Computed values

r2SCAN+rVV10 predicts that Cs1 I5 Ra2 [Immm] has an electron density of states mass of 0.85 m_e, an effective density of conduction states at 300 K of 2e+19 per cm³, a distance to the next conduction band of 0.15 eV, a hole mass of 11 m_e, a hole density of states mass of 9.9 m_e and an effective density of valence states at 300 K of 7.8e+20 per cm³. r²SCAN predicts that K2 O4 Pd1 Rb2 [C2/m] has an electron density of states mass of 10 m_e, an effective density of conduction states at 300 K of 8e+20 per cm³, a distance to the next conduction band of its spin of 0.01 eV, a hole mass of 17 m_e, a hole density of states mass of 14 m_e and an effective density of valence states at 300 K of 1.3e+21 per cm³.